Calculated properties

kesterite-type Cu₂ZnGeS₄, Mn dopant on a Zn site (Mn_{Zn}), 1 in 5 / LDA (remark: doubtful: it includes the strain energy of another functional's geometry) / energy of substitution 1.26 eV
AgCu₄ in C2/m, (001) surface, 8.2 Å film / r²SCAN+D3(BJ)-ATM (remark: doubtful) / mean density of states in a window of roughly ±0.2 eV centred on EF 0.346 states/eV per atom
In₂STe₂ in Imm2, (100) surface, 4.4 Å film / HSE06 / theoretical energy gap 2.52 eV
CoPd₃ in P4/mmm, (110) surface, 3.8 Å film / r2SCAN / E_surf 1.79 J/m^2
AlTe in C2/m, atomically thin sheet, 2 layers / r²SCAN+D3(BJ) / theoretical energy gap 2.02 eV
InGa₃Se₃S in Pm, atomically thin sheet, 2 layers / LDA / CBM depth below vacuum 4.38 eV
Hf3Rh2In3 in P-62m / PBEsol+DMFT / largest long-lived d-shell local moment in the paramagnetic state 0.047 μ_B / largest instantaneous d-shell magnetic moment 1.227 μ_B / ratio of the quasiparticle effective mass to the band mass 1.025
Mg3Au2Zn2 in Cmmm, neutral Au-on-Zn antisite, 28-atom cell, from the pure elements / HSE06 (remark: doubtful: it includes the strain energy of another functional's geometry) / ΔEf -0.81 eV
NbW₂ in P-3m1, (0001) surface, 11.0 Å film / MS-B86bl / E_vac − EF 3.27 eV
BiTaO4 in Pnc2, neutral Bi-on-Ta antisite, 24-atom cell, from the pure elements / SevenNet-0+D3(BJ) (machine-learned potential) / ΔEf 7.12 eV
TiVO₄ in Pmc2₁, neutral vanadium vacancy defect (Va_{V}), 24-atom cell, from the pure elements / HSE06 (remark: doubtful: it includes the strain energy of another functional's geometry) / ΔEf 8.74 eV
Na4Ag2SbBi in Amm2 / PBEsol / bulk modulus 26 GPa
Cs2PdTe2 in Immm, (010) surface, 8.2 Å film / PBEsol / CBM depth below vacuum 2.82 eV
CdIn₂SnO₆ in R3, Si dopant on an In site (Si_{In}) (site 1 of 2), 1 in 6 / r²SCAN+SOC (remark: doubtful: it includes the strain energy of another functional's geometry) / energy of substitution -0.62 eV
NaLuPo₂ in R-3m, (11-20) surface, 8.8 Å film / optPBE-vdW / VBM depth below vacuum 4.82 eV
BaPdNiGa in R3m, (11-20) surface, 8.6 Å film / HSE06 / E_vac − EF 2.88 eV
BaEu₂NiO₅ in Immm / r2SCAN / mean density of states in a window of roughly ±0.2 eV centred on EF 0.489 states/eV per atom / spin polarization around the Fermi energy 99.99 % / maximum local spin moment 6.172 μ_B
BN in P-6m2, Au dopant on a B site (Au_{B}) (site 1 of 2), 3.12% Au / DSH / theoretical ε(lowest unoccupied) − ε(highest occupied) 3.199 eV
La₂Ti₂O₇ in C2/m, (110) surface, 11.6 Å film / r2SCAN / E_surf 0.83 J/m^2
Be₃HgTeS₃ in R3m / HSE06 / mass per unit volume 4.965 g/cm^3 / average nearest-neighbour interatomic distance 2.232 Å / lattice constant a 7.547 Å / cell length c 9.181 Å / avg. distance from Te to its 4 NNs 2.464 Å / avg. distance from S to its 4 NNs 2.268 Å
Y₅RuCu₄, thin (110)-oriented layer, about 7 Å thick / r2SCAN / theoretical energy gap 0.00 eV
V₃Rh₂Pt in P4/mmm, (110) surface, 7.6 Å film / PBEsol / E_surf 2.97 J/m^2
Be₂Zr in P6/mmm, (10-11) surface, 9.2 Å film / LDA (remark: doubtful: it includes the strain energy of another functional's geometry) / E_surf 1.95 J/m^2
K₂Pt in Fm-3m, (111) surface, 8.6 Å film / HISS / CBM depth below vacuum 1.38 eV
Cd3S2Te in P3m1, (11-20) surface, 10.7 Å film / LDA / CBM depth below vacuum 4.64 eV
InSb₂S₄F, As dopant on a Sb site (As_{Sb}) (5-fold site) in a sheet, 1 in 8 / r2SCAN (remark: doubtful) / VBM depth below vacuum 6.19 eV
NaLi₃Ru₄O₈ in C2/m / PBEsol / mean density of states in a window of roughly ±0.4 eV centred on EF 0.487 states/eV per atom / energy of mixing ΔE_mix (reference states: LiRuO₂ and NaRuO₂, both in space group Pnnm) 4.698 meV/atom
RbLi₂SbBr₆ in R-3, (10-10) surface, 7.9 Å film / HISS+SOC / VBM depth below vacuum 7.08 eV
tetragonal Cr₂B, (100) surface, 10.2 Å film / PBEsol+DMFT / largest long-lived d-shell local moment in the paramagnetic state 3.811 μ_B / largest instantaneous d-shell magnetic moment 4.000 μ_B
RbBS₃ in P2₁/c, Ba dopant on a Rb site (Ba_{Rb}), 1 in 8 / r²SCANh / theoretical largest energy gap near the Fermi level 1.798 eV / theoretical ε(lowest unoccupied) − ε(highest occupied) 1.798 eV / total magnetic moment per cell 1 μ_B / maximum local spin moment 0.335 μ_B
GaB₂P₂Sb in P3m1 / PET-MAD-S 1.6 (machine-learned potential) / bulk modulus 108 GPa
TiIrZn₂ in F-43m, Nb dopant on a Ti site (Nb_{Ti}), 1 in 8 / PBEsol / mean density of states in a window of roughly ±0.4 eV centred on EF 0.635 states/eV per atom